crystal  system  theory  remark  O 1s XPS binding energy shift (initial-state approximation) referenced to the mean of all O sites in the defect-free film [eV]  initial-state O 1s core-level binding energy shift relative to the same atom in the defect-free structure [eV]
amorphous In-Ga-Zn-O (In:Ga:Zn = 3:1:1)  O atom (bonded to 3 In and 1 Zn; 3.14 Å from the defect) at interstitial H (charge -1; as H on metal; nearest metals In at 1.9 Å, In at 2.0 Å, Zn at 2.7 Å, Ga at 2.9 Å and In at 3.4 Å)  r²SCAN  not checked against measurements; a learned potential made the glass; usually not the lowest form at this charge; without the cell's charged background, about 0.2 eV higher per unit of positive charge; with the core hole its sign may differ  0.32  -0.07
amorphous In-Ga-Zn-O (In:Ga:Zn = 2:1:3)  O atom (bonded to 1 In, 1 Ga and 1 Zn; to 2 In, 1 Ga and 1 Zn without the defect; 2.18 Å from the defect) at interstitial H (charge +1; as a hydroxyl; nearest metals In at 2.5 Å, In at 2.7 Å, In at 2.8 Å, Zn at 2.9 Å and Zn at 3.1 Å)  r²SCAN  not checked against measurements; a learned potential made the glass; without the cell's charged background, about 0.2 eV higher per unit of positive charge; with the core hole its sign may differ  0.23  -0.01